Simulation summary

| formula | symmetry | system | method | remark | degree of antisite disorder at T = 1000 K from an ML-potential cluster expansion rescaled to DFT [%] | E_ord (MLIP-CE, scaled to DFT) [meV atom⁻¹] |
|---|---|---|---|---|---|---|
| orthorhombic Li6NiZn2Si3 | Imm2 | pair: Ni Zn | PET-OMATPES, in a cluster expansion on structures that the potential relaxed and DFT didn't | not scaled to DFT | 66.7 | 4 |